First-principles data

Formula, Symmetry, Case, Method, Remark, Result
SrCuSi3, "I4mm, No. 107", "neutral point defect V_{Cu}, 25 atoms/cell", GGA-PBEsol, -, electronic density of states near the Fermi level (within about 0.4 eV) 0.273 states/eV per atom
Ag5Sn, "C2/m, No. 12", "(100) face, film thickness 9.5 Å", GGA-PBEsol, doubtful, electronic density of states near the Fermi level (within about 0.2 eV) 0.350 states/eV per atom
Ta2WN3, P-6m2, "(11-20) surface, 4.4 Å film", r2SCAN meta-GGA, -, ⟨dNN⟩ 2.102 Å; slab thickness between the outermost nuclei 2.786 Å; shortest interatomic distance 2.068 Å
KTlCl2, R3m, "(11-20) surface, 10.8 Å film", HSE06 hybrid DFT, -, ⟨dNN⟩ 3.032 Å; slab thickness between the outermost nuclei 9.100 Å; shortest interatomic distance 2.870 Å
H2VSeO5, P-1, -, DSH, doubtful, calculated widest DOS gap near the Fermi level EF 5.206 eV
Ta3Mo2Rh, "Cmmm, No. 65", "(010) face, film thickness 13.4 Å", HSE06 hybrid DFT, -, calculated E_gap 0.00 eV
Ce3SnS8, "Pm-3m, No. 221", -, SevenNet-0 (machine-learned potential), -, shear modulus (VRH average) 7.53 GPa; E_Hill 21.80 GPa; highest zone-center phonon frequency of the computed cell 263.1 cm^-1; Voigt-Reuss-Hill Poisson ratio ν_VRH 0.448
SnGe2, "I4_1/amd, No. 141", "(001) face, 9.0 Å thick hydrogen-passivated film", HSE06 hybrid DFT, doubtful: it includes the strain energy of another functional's geometry, surface energy referenced to the bulk and molecular H2 0.450 J/m²